LiNb₂O₈Ta (P-1) was studied in PBEsol, where its low-frequency dielectric constant equals 33. ordered Sn₁.₅Si₁.₅N₄ (Cc) was studied in r2SCAN, where its low-frequency dielectric constant equals 12. Al₄As₃GaP₂ (Imm2) was studied in PBEsol, where its low-frequency dielectric constant equals 12. Within PBEsol, B₁₂C₂LiNa (Pm) is found to have a low-frequency dielectric constant of 8. Li₂RaS₄Si (I-42m) was studied in PBEsol, where its low-frequency dielectric constant equals 9. K₂MgS₄Sn (I-42m) was studied in PBEsol, where its low-frequency dielectric constant equals 8. Ag₂AsCs₃KSb (Pm) was studied in PBEsol (remark: doubtful), where its low-frequency dielectric constant equals 12. In experiments on LiNb3O8 (P21/c), the static permittivity is 34. Within r2SCAN, LiNb₃O₈ (P2₁/c) is found to have a low-frequency dielectric constant of 35. Within PBEsol, GaIn₂O₆Sc (R3) is found to have a low-frequency dielectric constant of 15. Within PBEsol, ClFH₄K₆ (C2/m) is found to have a low-frequency dielectric constant of 8. antifluorite Li₂Te was studied in PBEsol, where its low-frequency dielectric constant equals 8. Ag₃S₆ScY₂ (P31m) was studied in PBEsol, where its low-frequency dielectric constant equals 16. Within PBEsol, BrCdI₅InRb (P1) is found to have a low-frequency dielectric constant of 8. Mg5ZnGe3O12 (P1) was studied in PBEsol, where its low-frequency dielectric constant equals 7. Na₂S₂SbScSe₂ (P2/m) was studied in PBEsol, where its low-frequency dielectric constant equals 33. CdMgSSe₂Zn (C2) was studied in PBEsol, where its low-frequency dielectric constant equals 9. Cd₃PbSe₄ (I-42m) was studied in PBEsol, where its low-frequency dielectric constant equals 12. Br₂CN₂Pb₂ (C2/m) was studied in PBEsol, where its low-frequency dielectric constant equals 23. AlGaO₅Si (Cmc2₁) was studied in r2SCAN, where its low-frequency dielectric constant equals 13. InN₄Sc₂Y (C2/m) was studied in PBEsol (remark: doubtful), where its low-frequency dielectric constant equals 49. Within PBEsol, BiLiO₆Sc₂ (R3) is found to have a low-frequency dielectric constant of 17. MoO₈WZr (Cm) was studied in PBEsol, where its low-frequency dielectric constant equals 17. Within PBEsol, HgSe₂Tl₂ (Pbam) (remark: doubtful) is found to have a low-frequency dielectric constant of 26. Be₂S₃TeZn₂ (Cm) was studied in PBEsol (remark: doubtful), where its low-frequency dielectric constant equals 10.